DFT results

According to r2SCAN+rVV10, Re adatom on free-standing graphene with a tetravacancy (one C and its three nearest neighbours removed) (remark: this method missed its lab check) has an energy relative to bulk Re at its deepest site of 1.47 eV and a most favourable site energy, adatom on the perfect sheet taken as zero of -6.33 eV.